Calculated properties

compound & space group & system & method & remark & result \\
\hline
Mg5MnPt6 & Immm & - & r2SCAN & - & E$_f$ -0.9 eV/atom \\
ordered Ge$_{0.125}$Si$_{0.875}$ & C2/m, no. 12 & - & PBEsol & - & average volume per atom 22 Å³ per atom \\
MgSn$_5$Te$_6$ & C2/m, no. 12 & (010) facet, 19.8 Å thick & HSE06 & doubtful: it includes the strain energy of another functional's geometry & E$_{surf}$ 0.3 J m-2 \\
HfMoN & P3m1, no. 156 & P substituting for N, 1-in-9 replacement & r2SCAN & - & a-axis length 3.187 Å; lattice parameter c 4.792 Å; average of the 6 shortest interatomic distances from the doping site 2.571 Å; relative variation of the volume per atom 2.533 % \\